C2/m CuAl(010) / 4 atomic planes of hcp Ru(0001) / C2/m CuAl(010) junction, listed from the bottom up, matched at 1:11:1 surface cells, strained by up to 3.5%, each crystal's close-packed rows turned from the last one's by 5° then 5° | r2SCAN (remark: an idealized interface) | net Bader charge per area of the lower CuAl 8.4 e/nm² | net Bader charge per area of the Ru -16.9 e/nm² | net Bader charge per area of the upper CuAl 8.5 e/nm²